Computed values

formula, case, theory, remark, ⁷¹Ga NMR quadrupolar coupling parameter C_Q [MHz]
InGaZnO4 in the amorphous phase, "Ga atom (bonded to 4 O; 3.27 Å from the defect) at an O vacancy holding one H (charge +1; as H on metal; the missing O was bonded to 3 In and 1 Ga; nearest metals In at 2.1 Å, In at 2.2 Å, Ga at 2.3 Å, In at 2.3 Å and Ga at 3.3 Å)", HSE06 on r2SCAN geometries, "such values missed their lab check; a learned potential made the glass; the sign means little, as η is near 1", -14.0